Computed values

- CuFeO₂HF₂ (P1): r2SCAN+U+rVV10 net magnetic moment 0.00 μB/atom
- lithium borocarbide (I4₁md): DFT (r2SCAN) net magnetic moment 0.00 μB/atom
- Mo₃WZr₄B₄N₄ (Pmm2): DFT (r2SCAN) net magnetic moment 0.00 μB/atom
- ZnNiAsBr (P2₁/m): r2SCAN+rVV10 net magnetic moment 0.00 μB/atom
- Sb₂SiS₆ (Fdd2): DFT (r2SCAN) net magnetic moment 0.00 μB/atom
- aluminum vanadate (P3₁21): r2SCAN+rVV10 net magnetic moment 0.00 μB/atom
- Ni2NbO5 (P1): r2SCAN+U (remark: the magnetic order is undecided) net magnetic moment 0.00 μB/atom
- LiCrBO₄H (Cc): r2SCAN+U net magnetic moment 0.00 μB/atom
- TaCr₃S₈ (P-6m2): DFT (r2SCAN) net magnetic moment 0.05 μB/atom
- NaBaAs (P63/mmc): HSEsol net magnetic moment 0.00 μB/atom
- PdFe₅ (P4/mmm): DFT (r2SCAN) (remark: the magnetic order is undecided) net magnetic moment 2.29 μB/atom
- PbFe4TeO9 (Pmc21): r2SCAN+U net magnetic moment 0.00 μB/atom
- Al₃MgGeN₅ (Pmn2₁): DFT (r2SCAN) net magnetic moment 0.00 μB/atom
- Ru₃TiO₆ (P-1): r2SCAN+U net magnetic moment 0.00 μB/atom
- barium iodide (P-3m1): DFT (r2SCAN) net magnetic moment 0.00 μB/atom
- TaMgO₃ (P2₁/c): DFT (r2SCAN) net magnetic moment 0.00 μB/atom
- ordered Mg₀.₆Zn₀.₄O (C2/m): DFT (r2SCAN) net magnetic moment 0.00 μB/atom
- Sr₄O₃ (Pm-3m): DFT (r2SCAN) net magnetic moment 0.00 μB/atom
- Sn₄As₂Se (R3m): r2SCAN+rVV10 net magnetic moment 0.00 μB/atom
- hexagonal perovskite Ru₂LaBa₃O₉: DFT (r2SCAN) (remark: the magnetic order is undecided) net magnetic moment 0.00 μB/atom
- PtSi₂As₄ (R-3m): r2SCAN+rVV10 net magnetic moment 0.00 μB/atom
- Zn₃Co₂ (P4₁32): DFT (r2SCAN) net magnetic moment 0.63 μB/atom
- PtCa₂GeP₄ (P2/m): DFT (r2SCAN) net magnetic moment 0.00 μB/atom
- BaCuAlAs2 (I-4m2): DFT (r2SCAN) net magnetic moment 0.00 μB/atom
- ZrBi₂O₅ (Pnma): r2SCAN+rVV10 net magnetic moment 0.00 μB/atom
- CoFeGe₂ (P-31m): DFT (r2SCAN) (remark: the magnetic order is undecided) net magnetic moment 0.00 μB/atom
- VCrAgSe₄ (Imma): r2SCAN+rVV10 net magnetic moment 0.60 μB/atom
- AlLa₂Se₅ (P2₁/c): r2SCAN+rVV10 net magnetic moment 0.00 μB/atom
- Hf3NbH8 (Pm-3m): DFT (r2SCAN) net magnetic moment 0.00 μB/atom
- ε-SnCu₃ (Pmmn): DFT (r2SCAN) net magnetic moment 0.00 μB/atom
- TcMoBa₂O₆ (I4/mmm): DFT (r2SCAN) (remark: the magnetic order is undecided) net magnetic moment 0.10 μB/atom
- AgTi₅Ca (Cmc2₁): DFT (r2SCAN) (remark: the magnetic order is undecided) net magnetic moment 0.00 μB/atom